Calculated properties

Formula & Space group & System & Functional & N–S nearest-neighbour bond length for charge 0 [Å] & N–S nearest-neighbour bond length for charge -1 [Å] \\
\hline
2H-MoS$_2$ & #194 & N$_{i}$ & HSE & 1.64 & 1.65 \\